Calculated properties

DFT-HSE06 gives CrV2NbN4 (No. 65) (remark: doubtful: it includes the strain energy of another functional's geometry) a formation energy from the elements of -1.1 eV/atom.
DFT-r2SCAN predicts that TaNbCo (P4/nbm) has a N(E) within ~0.4 eV of EF of 0.899 states/eV per atom.
DFT-HSE06 gives Y2BiS2 (I4/mmm) a N(E) within ~0.2 eV of EF of 0.259 states/eV per atom.
DFT-r2SCAN predicts that CuGe2P3 (No. 9) has a mean atomic volume of 19 Å3/atom.
MS0 predicts that Ti3MgN (No. 221) has a mean atomic volume of 15 Å3/atom.
AM05 gives L12 Pt3Mn (No. 221) (collinear uudd ordering) a magnetic moment of 0.0 μB per atom. In experiments on Pt3Mn (Cu3Au type, Pm-3m), the saturation moment per atom is 1.03 μB (77 K).
DFT-PBEsol gives Au7Ni2 (P-31m) a formation energy from the elements of 0.1 eV/atom.
DFT-HSE06 predicts that TaLaSr2O6 (No. 12) has a calculated minimum direct band gap of 5.434 eV.
DFT-r2SCAN gives ZnMnB (No. 65) (remark: doubtful) a b lattice parameter of 16.63 Å.
SevenNet-l3i5 (machine-learned potential) gives Ir6CrHf (No. 123) a lowest ω_opt(Γ) (< 0 if imaginary) of 85.50 cm^-1.
TM gives CuAuSb2O2Se2 (No. 115) a formation energy from the elements of -0.6 eV/atom.
MACE-MPA-0 (machine-learned potential) gives Ba2AgAl (R3m) an arithmetic mean of the Voigt and Reuss shear moduli of 6.80 GPa, a polycrystalline Young's modulus (Hill) of 17.54 GPa, a C11 of 29.77 GPa, a C12 of 8.53 GPa, a C13 of 8.47 GPa and a C33 of 18.17 GPa.